Simulation summary

When a Si•(Si₂Ge) dangling bond near the HfO2/SiO2/Si0.5Ge0.5(001) interface with the Si0.5Ge0.5 held to the Si in-plane lattice (0.6 Å into the Si0.5Ge0.5 from interface 4, the lower (001) face of Si0.5Ge0.5 against SiO2, total charge 0, reaction: Si• + H2 → Si-H + H) is calculated with HISS (remark: one path at one site in one model; the released atom ends up bonded, not free; more than one step, with one saddle converged; the same calculation in HSE06 missed its lab check), the ΔE‡ (forward) is 1.07 eV. When an N vacancy near the SiO2/polar-GaN interfaces (1.3 Å into the GaN from interface 1, the Ga face, (0001), of GaN against SiO2, total charge +1, reaction: the N vacancy + H2 → 2 H on its cations) is calculated with HSE06 (remark: one path at one site in one model; not checked against measurements), the ΔE‡ (forward) is 1.34 eV, the back-reaction barrier, E_b,rev is 1.92 eV and the reaction energy ΔE_r (E_FS − E_IS) is -0.59 eV. When a near-interface Si dangling bond with three C neighbours in SiO2 on the polar 4H-SiC surfaces (0.8 Å into the 4H-SiC from interface 1, the Si face, (0001), of 4H-SiC against SiO2, total charge 0, reaction: Si• + NH3 → Si-NH2 + H) is calculated with RPBE (remark: one path at one site in one model; an end point may not be fully relaxed; more than one step, with one saddle converged; the path dips below its start; not checked against measurements), the ΔE‡ (forward) is 2.20 eV. We ran HISS on V_O near the a-HfO2/a-InGa3Zn2O8 interface (0.7 Å into the amorphous InGa3Zn2O8 from interface 2, total charge +2, reaction: H in the O vacancy + H on a nearby anion → the vacancy + H2) (remark: one path at one site in one model; the reactants have a lower arrangement; the start differs between HSE06 and r2SCAN; not checked against measurements) and found that its ΔE‡ (forward) is 0.93 eV and its reaction energy ΔE_r (E_FS − E_IS) is 0.72 eV. We ran HSE06 on V_O near the a-SiO2/a-InGaZnO4 interface (1.3 Å into the amorphous InGaZnO4 from interface 1, total charge +2, reaction: H in the O vacancy + H on a nearby anion → the vacancy + H2) (remark: one path at one site in one model; not checked against measurements) and found that its ΔE‡ (forward) is 0.58 eV, its back-reaction barrier, E_b,rev is 0.10 eV and its reaction energy ΔE_r (E_FS − E_IS) is 0.48 eV. We ran r2SCAN+rVV10 on an O vacancy near the interface of amorphous Al2O3 on amorphous InGa3Zn2O8 (1.1 Å into the amorphous InGa3Zn2O8 from interface 1, total charge 0, reaction: the O vacancy + H2 → 2 H on its cations) (remark: one path at one site in one model; not checked against measurements) and found that its ΔE‡ (forward) is 0.57 eV, its back-reaction barrier, E_b,rev is 1.40 eV and its reaction energy ΔE_r (E_FS − E_IS) is -0.83 eV. When an O vacancy near the interface of a-HfO2 on ML WSe2 (2.5 Å into the amorphous HfO2 from interface 1, total charge +1, reaction: H in the O vacancy → the vacancy + H on a nearby anion) is calculated with r2SCAN+rVV10 (remark: one path at one site in one model; not checked against measurements), the ΔE‡ (forward) is 2.29 eV, the back-reaction barrier, E_b,rev is 0.08 eV and the reaction energy ΔE_r (E_FS − E_IS) is 2.21 eV. We ran r²SCAN on an O vacancy near the interface of La-doped HfO2/SiO2 on Si(001) (0.2 Å into the amorphous HfO2 from interface 2, the first interface of SiO2 with HfO2, total charge 0, reaction: the O vacancy + H2 → 2 H on its cations) (remark: one path at one site in one model; the bonds that change differ from those named; not checked against measurements) and found that its ΔE‡ (forward) is 0.26 eV, its back-reaction barrier, E_b,rev is 0.64 eV and its reaction energy ΔE_r (E_FS − E_IS) is -0.38 eV. We ran r²SCAN on a Si dangling bond (backed by three Si, a centre of the Pb family) near the interface of interface between SiO2 and Si(001) in model 2 (1.2 Å into the Si from interface 2, total charge 0, reaction: Si• + H2 → Si-H + H) (remark: one path at one site in one model; the released atom ends up bonded, not free; the same calculation in HSE06 missed its lab check) and found that its ΔE‡ (forward) is 0.44 eV, its back-reaction barrier, E_b,rev is 0.55 eV and its reaction energy ΔE_r (E_FS − E_IS) is -0.11 eV. When a regular O atom near the interface of amorphous HfO2 on amorphous InGaZnO4 (0.7 Å into the amorphous InGaZnO4 from interface 1, total charge +1, reaction: O-H → H on another O, sought towards the channel's middle) is calculated with r²SCAN (remark: one path at one site in one model; not checked against measurements), the ΔE‡ (forward) is 0.65 eV, the back-reaction barrier, E_b,rev is 0.71 eV and the reaction energy ΔE_r (E_FS − E_IS) is -0.05 eV. We ran HSE06 on an N vacancy near the Si3N4/polar-GaN interfaces (1.2 Å into the amorphous Si3N4 from interface 1, the Ga face, (0001), of GaN against Si3N4, total charge +1, reaction: the N vacancy + H2 → 2 H on its cations) (remark: one path at one site in one model; not checked against measurements) and found that its ΔE‡ (forward) is 0.50 eV, its back-reaction barrier, E_b,rev is 2.36 eV and its reaction energy ΔE_r (E_FS − E_IS) is -1.86 eV. When a Si dangling bond (backed by two Ge and one O) near the interface of HfO2/SiO2 on Si0.75Ge0.25(001) strained to Si (0.4 Å into the Si0.75Ge0.25 from interface 4, the lower (001) face of Si0.75Ge0.25 against SiO2, total charge 0, reaction: among the atoms of Si-H + HCl, a step that breaks Si-H, O-H and Hf-Cl and forms Si-Cl and H-H) is calculated with RPBE (remark: one path at one site in one model; a more direct path may be much lower; not checked against measurements), the ΔE‡ (forward) is 1.88 eV. We ran RPBE on an As dangling bond (back-bonded to two Ga) near the Al2O3/As-terminated GaAs(001) interface (0.7 Å into the GaAs from interface 1, the upper As-terminated (001) face of GaAs against Al2O3, total charge 0, reaction: among the atoms of As• + HF, a step that breaks As-As, O-Al and F-H and forms As-H, As-As and Al-F) (remark: one path at one site in one model; a more direct path may be much lower; may include a change elsewhere in the stack; the start was held apart, and is no minimum; not checked against measurements) and found that its ΔE‡ (forward) is 0.24 eV. When a Si dangling bond back-bonded to three Si atoms near the Al2O3/Si(001) interface (0.9 Å into the Si from interface 1, the upper (001) face of Si against Al2O3, total charge +1, reaction: Si-H + H in a bond of the channel → bare Si + H2) is calculated with HISS (remark: one path at one site in one model; an end point may not be fully relaxed; more than one step, with one saddle converged; the path dips below its start; the same calculation in HSE06 missed its lab check), the ΔE‡ (forward) is 0.49 eV. When a Si dangling bond (backed by two O and one Si) near the interface of SiO2 on Si0.75Ge0.25(110) strained to Si (1.4 Å into the amorphous SiO2 from interface 1, total charge 0, reaction: Si• + HCl → Si-Cl + H) is calculated with LC-ωPBE (remark: one path at one site in one model; not checked against measurements), the ΔE‡ (forward) is 0.86 eV, the back-reaction barrier, E_b,rev is 1.08 eV and the reaction energy ΔE_r (E_FS − E_IS) is -0.22 eV. We ran r2SCAN+rVV10 on an O vacancy near the interface of amorphous HfO2 on amorphous SiO2 (2.7 Å into the amorphous HfO2 from interface 1, total charge 0, reaction: the O vacancy + H2 → 2 H on its cations) (remark: one path at one site in one model; not checked against measurements) and found that its ΔE‡ (forward) is 0.13 eV, its back-reaction barrier, E_b,rev is 2.63 eV and its reaction energy ΔE_r (E_FS − E_IS) is -2.50 eV. When a •N≡Al2Ga center near the Si3N4 interface with polar Al0.25Ga0.75N surfaces (0.8 Å into the Al0.25Ga0.75N from interface 2, the N face, (000-1), of Al0.25Ga0.75N against Si3N4, total charge 0, reaction: N-H + H′2 → N-H′ + HH′) is calculated with r2SCAN+rVV10 (remark: one path at one site in one model; an end point may not be fully relaxed; more than one step, with one saddle converged; not checked against measurements), the ΔE‡ (forward) is 0.84 eV. We ran RPBE on normal Ga-O bond near the interface of a-Al2O3 on a-In3GaZn2O8 (0.4 Å into the amorphous Al2O3 from interface 1, total charge 0, reaction: Ga-O + H2 → Ga-H + H-O) (remark: one path at one site in one model; not checked against measurements) and found that its ΔE‡ (forward) is 1.50 eV, its back-reaction barrier, E_b,rev is 0.07 eV and its reaction energy ΔE_r (E_FS − E_IS) is 1.43 eV. We ran HSE06 on an As dangling bond (backed by one Al, one Ga and one In) near the interface of Al2O3 on As-terminated In0.5Ga0.5As(001) (1.1 Å into the In0.5Ga0.5As from interface 1, the upper As-terminated (001) face of In0.5Ga0.5As against Al2O3, total charge 0, reaction: As• + H2 → As-H + H) (remark: one path at one site in one model; the released atom ends up bonded, not free; more than one step, with one saddle converged; not checked against measurements) and found that its ΔE‡ (forward) is 0.80 eV and its back-reaction barrier, E_b,rev is 1.09 eV. When V_O near the a-Al2O3/a-InGaZnO4 interface (1.2 Å into the amorphous Al2O3 from interface 1, total charge +1, reaction: H in the O vacancy → the vacancy + H on a nearby anion) is calculated with r²SCAN (remark: one path at one site in one model; the reactants have a lower arrangement; not checked against measurements), the ΔE‡ (forward) is 1.82 eV. When normal In-O bond near the interface of a-HfO2 on a-In3GaZn2O8 (2.3 Å into the amorphous In3GaZn2O8 from interface 1, total charge 0, reaction: In-O + H2 → In-H + H-O) is calculated with HISS (remark: one path at one site in one model; the bonds that change differ from those named; not checked against measurements), the ΔE‡ (forward) is 1.13 eV, the back-reaction barrier, E_b,rev is 0.40 eV and the reaction energy ΔE_r (E_FS − E_IS) is 0.73 eV. When V_O near the a-Al2O3/a-SiO2 interface (0.6 Å into the amorphous Al2O3 from interface 1, total charge 0, reaction: the O vacancy + H2 → 2 H on its cations) is calculated with RPBE (remark: one path at one site in one model; not checked against measurements), the ΔE‡ (forward) is 0.58 eV, the back-reaction barrier, E_b,rev is 1.68 eV and the reaction energy ΔE_r (E_FS − E_IS) is -1.10 eV. We ran HSE06 on V_O near the a-HfO2/a-In2O3 interface (6.5 Å into the amorphous In2O3 from interface 2, total charge +1, reaction: H in the O vacancy → the vacancy + H on a nearby anion) (remark: one path at one site in one model; not checked against measurements) and found that its ΔE‡ (forward) is 1.32 eV, its back-reaction barrier, E_b,rev is 2.16 eV and its reaction energy ΔE_r (E_FS − E_IS) is -0.84 eV. We ran HISS on a vacant O site near the interface of the Hf0.5Zr0.5O2/SiO2 stack on the (001) face of Si (0.1 Å into the amorphous SiO2 from interface 2, the first interface of SiO2 with Hf0.5Zr0.5O2, total charge +1, reaction: H in the O vacancy → the vacancy + H on a nearby anion) (remark: one path at one site in one model; not checked against measurements) and found that its ΔE‡ (forward) is 2.36 eV.